Simulation summary

r²SCAN gives Pb5CdSe6 in C2/m (remark: doubtful) an effective mass of electrons of 0.20 m₀.
DFT-LDA predicts that NbGaF6 in Fm-3m (remark: doubtful) has an effective mass of electrons of 3.93 m₀.
r2SCAN+D3(BJ) gives a free-standing 2D crystal of monoclinic Pt₃SeS₅ in Cm (1 layer) (remark: doubtful) an effective mass of electrons of 0.39 m₀.
GGA-PBEsol predicts that cubic GaCoTaLi in F4̄3m has an effective mass of electrons of 3.41 m₀.
HSE06+D3 gives a free-standing 2D crystal of rhombohedral PtS₂ (platinum disulfide) in R3̄m (2 layers) (remark: doubtful) an effective mass of electrons of 0.35 m₀.
HSEsol gives monoclinic AlCsSe₂ in C2/c an effective mass of electrons of 0.28 m₀.
GGA-PBEsol gives monoclinic SnPb₄Se₂Te₃ in C2/m (remark: doubtful: it relaxed to a cell whose proportions differ from the given one's by over 8%) an effective mass of electrons of 0.12 m₀.
DFT-LDA gives a free-standing 2D crystal of rhombohedral Al₂MgSe₄ in R3̄m (1 layer) an effective mass of electrons of 0.17 m₀.
HSE gives orthorhombic CdMg₂CaTeSe₃ in Immm an effective mass of electrons of 0.30 m₀.
GGA-PBEsol predicts that monoclinic Ba₂SiO₂S₂ in P2₁/m has an effective mass of electrons of 0.68 m₀.
TASK predicts that CaMgO4 in P21/c (remark: doubtful) has an effective mass of electrons of 2.57 m₀.
DFT-LDA gives monoclinic Au₂Ba₄S₄BrCl in P2/m (remark: doubtful: the cells may differ in a second way, such as a distortion that only some of them made, so their differences needn't come from the stated change) an effective mass of electrons of 0.58 m₀.
TASK gives monoclinic Sn₃Hf₂S₉Se in Cm an effective mass of electrons of 0.59 m₀.
GGA-PBEsol gives a sheet of BiTeCl in P63mc (3 layers) (remark: doubtful: the gap is so narrow that the bands may be inverted) an effective mass of electrons of 0.19 m₀.
r2SCAN+D4 predicts that Sr4CaTe5 in I4/mmm (remark: doubtful) has an effective mass of electrons of 0.36 m₀.
r2SCAN+D3(BJ) predicts that monoclinic LuYCl₂Br₄ in C2 (remark: doubtful) has an effective mass of electrons of 1.29 m₀.
r2SCAN+D3(BJ)-ATM predicts that orthorhombic PdRb₂O₂ in Immm has an effective mass of electrons of 2.01 m₀.
r2SCAN+rVV10 gives Ag2SnSSe2 in Cmc21 (remark: doubtful: the gap is so narrow that the bands may be inverted) an effective mass of electrons of 0.06 m₀.
r²SCAN predicts that orthorhombic TeSO₄ in Ima2 has an effective mass of electrons of 0.64 m₀.
vdW-DF-cx predicts that triclinic Zn₃As₂O₈ in P1̄ has an effective mass of electrons of 0.32 m₀.
GGA-PBEsol gives cubic FeLaSr₂O₆ in Fm3̄m (remark: not the ground state) an effective mass of electrons of 0.92 m₀.
r²SCAN predicts that InAl2GaP3Sb in Pm has an effective mass of electrons of 0.17 m₀.
r²SCAN predicts that Na2GaAlO4 in I-4 has an effective mass of electrons of 0.40 m₀.
r²SCAN gives cubic SrBaNaO₆I in F4̄3m an effective mass of electrons of 0.50 m₀.
r2SCAN+SOC gives InAl4P3Sb2 in R3m an effective mass of electrons of 0.38 m₀.
r2SCAN+D4+SOC predicts that rhombohedral BiBa₂I in R3̄m has an effective mass of electrons of 0.39 m₀.
GGA-PBEsol gives monoclinic Hf₂LiN₃ in C2/m (remark: doubtful: it relaxed to a cell whose proportions differ from the given one's by over 8%) an effective mass of electrons of 0.58 m₀.
HISS predicts that a free-standing 2D crystal of tetragonal ThOPo in P4/nmm (1 layer) has an effective mass of electrons of 0.23 m₀.
r²SCAN predicts that Ga2Al2NP3 in P3m1 has an effective mass of electrons of 0.19 m₀.
r2SCAN+SOC predicts that tetragonal HgRb₂GeSe₄ in I4̄ has an effective mass of electrons of 0.34 m₀.
r2SCAN+D3(BJ) gives monoclinic PbCa₂Br₆ in C2/m an effective mass of electrons of 0.87 m₀.
r2SCAN+D3(BJ) predicts that a sheet of ScOCl in Pmmn (3 layers) has an effective mass of electrons of 1.25 m₀.